Formula & Space group & Case & Method & Result \\
\hline
CdHgZn2Te2Se2 & Pm & - & PBEsol & transverse speed of sound in a polycrystal 1.671 km/s; elastic Debye temperature 183.7 K \\
SrTa3O6 & R3m, no. 160 & neutral missing strontium atom (VSr), 50 atoms per supercell, pure elements as reference & PET-MAD-S 1.6 (machine-learned potential) & formation energy -3.76 eV \\